DFT results

We ran r²SCAN ΔSCF on HSE06 geometries on a Si atom (bonded to 3 Si at 2.39 to 2.44 Å; 0.0 Å from the defect's centre; 0.5 Å into the Si from the interface) at a Si dangling bond (backed by three Si, a model of the Pb1 centre) (charge -1; 0.5 Å into the Si from the interface) in a stack of SiO2 on (001) silicon (model 4) (remark: atoms' shifts narrowly missed their lab check; one small model of the interface; the frozen core made Si's shifts 12% too large in test molecules) and found that its change in the same atom's Si 2p binding energy on introducing the defect is -1.59 eV.